Calculated properties

When the reaction O-H* + Ru(EtCp)2 → O-Ru(EtCp)* + EtCpH (Ru(EtCp)2 = bis(ethylcyclopentadienyl)ruthenium) at a full inhibitor layer of 1,3-dimethylimidazol-2-ylidene (bound by IMe + H* → C5H9N2*; 0.7 per nm²) on methylated a-SiO₂ slab modeling SiOCH, bearing 2.8 Si-CH₃ groups and 1.4 OH groups per nm² (1.45 nm² cell, gas at 10 Pa) is calculated with transition-state theory on optB88-vdW//r2SCAN+rVV10 (remark: not checked against measurements; one patch of a glass that a learned potential made; the slab may have a lower form; with estimated vibrations), the log10 of the net rate per site in s⁻¹ at 150 °C, ignoring competing reactions is -16.1, the log10 of the net rate per site in s⁻¹ at 250 °C, ignoring competing reactions is -12.2 and the log10 of the net rate per site in s⁻¹ at 350 °C, ignoring competing reactions is -9.7.